formula & symmetry & system & method & remark & result \\
\hline
copper zirconium sulfide Cu$_{2}$ZrS$_{3}$ & C2/m, No. 12 & (110) surface, 10.9 Å film & DFT-HSE06 & - & ionization energy 6.08 eV \\
calcium ruthenium silicide Ca$_{2}$RuSi$_{2}$ & C2/m, No. 12 & Ge$_{Si}$ (3-fold site), 1 in 12 & DFT-HSE06 & - & substitution energy 0.19 eV \\
gold antimonide AuSb & R-3m, No. 166 & - & DFT-PBEsol & - & energy of formation -0.02 eV/atom \\
SiBiTe3 & - & neutral Si-on-Bi antisite in a sheet, 30-atom cell & r2SCAN+D4 & - & work function 4.95 eV \\
In$_{5}$ScCN$_{5}$ & P1, No. 1 & far pair & DFT-PBEsol & doubtful & interaction energy of the pair (negative for attraction) -0.792 eV \\
Ta$_{2}$Mn$_{3}$Au intermetallic & P6$_{3}$/mmc, No. 194 & - & DFT-PBEsol & - & volume 13.7 Å³/atom \\
Ni$_{3}$Al$_{2}$ intermetallic & Fdd2, No. 43 & (100) surface, 6.3 Å film & DFT-HSE06 & doubtful: it includes the strain energy of another functional's geometry & surface energy 2.04 J/m2 \\
BiCaS$_{2}$Br & C2/m, No. 12 & Cl$_{S}$ (4-fold site), 1 in 12 & DFT-PBEsol & - & substitution energy 0.03 eV \\
strontium lanthanum copper selenide SrLaCuSe$_{3}$ & P2$_{1}$/m, No. 11 & - & PET-OMAD-S (machine-learned potential) & - & energy of formation -1.53 eV/atom \\
rubidium copper carbide RbCuC$_{2}$ & P4$_{2}$/mmc, No. 131 & V$_{Cu}^{×}$, 32-atom cell & AM05 & - & net spin moment of the cell 0.949 μB; largest spin moment on one atom 0.314 μB \\
yttrium palladium zinc silicide Y$_{3}$PdZn$_{3}$Si$_{2}$ & P-62m, No. 189 & (10-10) surface, 5.9 Å film & DFT-HSE06 & - & density of states within about 0.2 eV of the Fermi level 0.388 states/eV per atom \\
CaLa intermetallic & - & (110)-oriented film, about 10 Å thick ({100} on the underlying cubic axes), with Li for the outermost Ca & DFT-r2SCAN & - & density of states within about 0.2 eV of the Fermi level 1.204 states/eV per atom \\